DFT results

With DFT (PBEsol), we obtain for SnNi4Y2Si3 (Amm2, orthorhombic) a density of states within about 0.2 eV of the Fermi level of 0.628 states/eV per atom, a shear modulus (Hill average) of 55.11 GPa, a Young's modulus (Hill average) of 145.5 GPa, a Poisson's ratio (Hill average) of 0.320, a longitudinal speed of sound in a polycrystal of 5.649 km/s and a transverse speed of sound in a polycrystal of 2.907 km/s.
Calculations on Pt2Mo-type MoNi2 (Immm) (-4.5% biaxial strain in the (001) plane, other dimensions held) with hybrid DFT (HSE06) yield a density of states within about 0.2 eV of the Fermi level of 0.396 states/eV per atom, a mean Fermi velocity of 6.244 10⁵ m/s, an energy relative to the unstrained cell of 104.6 meV/atom and a mean in-plane stress, positive in tension of -34.90 GPa.
Calculations on NbCd3 (Pm-3m) with DFT (LDA) yield a density of states within about 0.2 eV of the Fermi level of 0.403 states/eV per atom and a mean Fermi velocity of 4.934 10⁵ m/s.
With DFT (r2SCAN), we obtain for Ni2Ta (Cmmm, orthorhombic) a density of states within about 0.2 eV of the Fermi level of 1.114 states/eV per atom.
Calculations on Sn5Mg (R32, rhombohedral) with DFT (r2SCAN) yield a density of states within about 0.2 eV of the Fermi level of 0.485 states/eV per atom, a Drude plasma energy (mean over directions) of 7.694 eV, a Drude plasma energy (in the basal plane) of 7.950 eV, a Drude plasma energy (along c) of 7.154 eV, a resistivity times mean free path, ρλ (mean over directions) of 9.751 10⁻¹⁶ Ω m² and a resistivity times mean free path, ρλ (in the basal plane) of 9.326 10⁻¹⁶ Ω m².
Calculations on NbZr2HfN4 (Pmmm, orthorhombic) with DFT (LDA) yield a density of states within about 0.2 eV of the Fermi level of 0.335 states/eV per atom.
With DFT (r2SCAN), we obtain for rhombohedral nickel carbide (+2% uniaxial deformation along [11-20]) a density of states within about 0.2 eV of the Fermi level of 0.617 states/eV per atom, an energy relative to the unstrained cell of 1.794 meV/atom and a uniaxial stress, positive in tension of 3.091 GPa.
With DFT (LDA), we obtain for Al2CuPt (Fm-3m, cubic) a density of states within about 0.2 eV of the Fermi level of 0.211 states/eV per atom and a mean Fermi velocity of 11.56 10⁵ m/s.
With hybrid DFT (HSE06), we obtain for L10 AuCu (P4/mmm) (-1% uniaxial strain along [110]) a density of states within about 0.2 eV of the Fermi level of 0.205 states/eV per atom, a mean Fermi velocity of 12.21 10⁵ m/s, an energy relative to the unstrained cell of 0.614 meV/atom and a uniaxial stress, positive in tension of -0.650 GPa.
Calculations on B2 RuTi with hybrid DFT (HSE06) yield a density of states within about 0.2 eV of the Fermi level of 0.163 states/eV per atom and a mean Fermi velocity of 8.291 10⁵ m/s.
Experimentally, MnAl (τ, P4/mmm) has an ordered moment of 1.94 μB (for Mn). With hybrid DFT (HSE06), we obtain for manganese aluminum (MnAl) (P4/mmm, tetragonal) a density of states within about 0.2 eV of the Fermi level of 0.317 states/eV per atom, a spin polarisation near the Fermi level of -55.59 % and a largest spin moment on one atom of 3.901 μB.
With hybrid DFT (HSE06), we obtain for CuMo2Ti2 (I4/mmm, tetragonal) a density of states within about 0.2 eV of the Fermi level of 0.733 states/eV per atom.
Calculations on Nb3TaAsN3 (Pmm2, orthorhombic) with HISS+SOC yield a density of states within about 0.2 eV of the Fermi level of 0.245 states/eV per atom.
With MS2, we obtain for Ag3Sc2 (I4/mmm, tetragonal) (at 5 GPa) a density of states within about 0.2 eV of the Fermi level of 0.591 states/eV per atom.
Calculations on SnZn6Y2 (P-3m1, trigonal) with hybrid DFT (HSE06) yield a density of states within about 0.2 eV of the Fermi level of 0.520 states/eV per atom.
Calculations on Ga3InN3Sb (Pm, monoclinic) with DFT (LDA) (remark: doubtful) yield a density of states within about 0.2 eV of the Fermi level of 0.176 states/eV per atom.
Calculations on BiAuCa (P6_3mc, hexagonal) (fixed CaAuSb cell) with EV93 yield a density of states within about 0.2 eV of the Fermi level of 0.124 states/eV per atom.
With LDA (VWN), we obtain for β-MnNi a density of states within about 0.2 eV of the Fermi level of 0.802 states/eV per atom, a mean Fermi velocity of 3.489 10⁵ m/s, a spin polarisation near the Fermi level of -62.01 % and a largest spin moment on one atom of 3.367 μB.
With hybrid DFT (HSE06), we obtain for Cd3ZnBa2Ge4 (C222, orthorhombic) a density of states within about 0.2 eV of the Fermi level of 0.181 states/eV per atom.
Calculations on Zn7Sb (P-6m2, hexagonal) with DFT (r2SCAN) (remark: doubtful) yield a density of states within about 0.2 eV of the Fermi level of 0.375 states/eV per atom.
With AM05, we obtain for SnAg5 (C2, monoclinic) a density of states within about 0.2 eV of the Fermi level of 0.270 states/eV per atom.
With hybrid DFT (HSE06), we obtain for CaCu2 (Imma) a density of states within about 0.2 eV of the Fermi level of 0.319 states/eV per atom.
With hybrid DFT (HSE06), we obtain for Al4PtRh3 (Pmmm, orthorhombic) a density of states within about 0.2 eV of the Fermi level of 0.177 states/eV per atom.
Calculations on Pd8TeS (P-4) (-2.4% biaxial strain in the (001) plane, other dimensions held) with DFT (PBEsol) yield a density of states within about 0.2 eV of the Fermi level of 0.427 states/eV per atom, an energy relative to the unstrained cell of 21.80 meV/atom and a mean in-plane stress, positive in tension of -10.01 GPa.